First-principles data

1. CdPtF6 (space group P-31c): r2SCAN meta-GGA ab-plane hole mass 21 mₑ, c-axis hole mass m_h,c 3.8 mₑ
2. Bi2TeO5 (space group P21/c): r2SCAN meta-GGA hole eff. mass (12° from [101]) 1.4 mₑ, hole effective mass along the b axis 5.4 mₑ, hole eff. mass (4° from [10−1]) 13 mₑ
3. Mg2TiSnO6 (space group R3, No. 146): r2SCAN meta-GGA ab-plane hole mass 3.6 mₑ, c-axis hole mass m_h,c 7.6 mₑ
4. CaPtF6 (calcium hexafluoroplatinate) (space group C2/m, No. 12): r2SCAN meta-GGA m_h* (9° from a) 7.4 mₑ, hole effective mass along the b axis 8.0 mₑ, hole effective mass at 9 degrees from the direction perpendicular to the ab plane 12 mₑ
5. Na3Sc3ZrSe8 (space group R-3m, No. 166): r2SCAN meta-GGA ab-plane hole mass 0.38 mₑ, c-axis hole mass m_h,c 7.5 mₑ
6. K3CaMn2Br9 (space group P-3m1, No. 164): r2SCAN+U+rVV10 ab-plane hole mass 2.3 mₑ, c-axis hole mass m_h,c 8.6 mₑ
7. Cu3PSe2S2 (space group Pmn21): r2SCAN meta-GGA hole eff. mass (a direction) 0.42 mₑ, c-axis hole mass m_h,c 1.6 mₑ, hole effective mass along the b axis 3.6 mₑ
8. K3InNp2S6 (space group C2/m, No. 12): r2SCAN+rVV10 hole eff. mass (a direction) 1.4 mₑ, hole effective mass along the b axis 1.4 mₑ, hole effective mass perpendicular to the ab plane 18 mₑ
9. Rb5Te3 (space group I4/m, No. 87): r2SCAN+rVV10 ab-plane hole mass 6.5 mₑ, c-axis hole mass m_h,c 3.7 mₑ
10. Cs2ThI2Br4 (space group I4/mmm, No. 139): r2SCAN+rVV10 ab-plane hole mass 2.2 mₑ, c-axis hole mass m_h,c 0.89 mₑ
11. ZrSe2 (zirconium diselenide) (space group P-6m2, No. 187): r2SCAN+rVV10 ab-plane hole mass 0.45 mₑ, c-axis hole mass m_h,c 0.40 mₑ
12. Na2RaCl4 (space group Cmcm, No. 63): r2SCAN+rVV10 hole effective mass along the b axis 2.3 mₑ, hole eff. mass (a direction) 4.8 mₑ, c-axis hole mass m_h,c 11 mₑ